| Formula | System | Theory | Remark | E_seg vs. substitutional solute in bulk Ru (E_seg < 0: segregation favored) [eV] |
|---|---|---|---|---|
| V solute at the (10-12)[1-210] symmetrical tilt grain boundary in hcp Ru | substituting for Ru 2.9 Å from the boundary plane, one solute atom per 0.69 nm² | r2SCAN | this method missed its lab check | -0.15 |